[r²SCAN+rVV10] interfacial Al in the Ir(111)/two-layer graphene coincidence supercell, one solute atom per 0.83 nm², matched at 13:16 surface cells, rotated by 13.9°, graphene strained by -0.5% and -0.5% (remark: not checked against measurements; an idealized interface, with no sites tried inside the graphene): free-surface segregation energy from a substitutional site in bulk Ir (negative if bound) (solute on the graphene fracture surface) = 4.17 eV
[r2SCAN] interfacial Si at coincident Ir(111)/Ti(0001), one solute per 1.02 nm² of interface, lattice-matched at 16:13 surface cells with a 13.9° twist, mismatch strain of 2.7% and 2.7% taken up by Ti (remark: not checked against measurements; an idealized interface, with no sites tried inside the Ti; the interface's composition is only metastable; a lower structure may exist; the conductor would break within itself first): free-surface segregation energy of a solute from a substitutional site in bulk Ir to the Ir fracture surface (negative if bound) = -0.94 eV
[r2SCAN] Ti at the Ir(111)/TiN(111) coincidence interface with N-terminated TiN, solute coverage 1 atom per 1.02 nm², 16:13 coincidence cell, 13.9° rotation, TiN strained 0.8% and 0.8% (remark: not checked against measurements; an idealized interface, with no sites tried inside the TiN): free-surface segregation energy of a solute from a substitutional site in bulk Ir to the Ir fracture surface (negative if bound) = -0.92 eV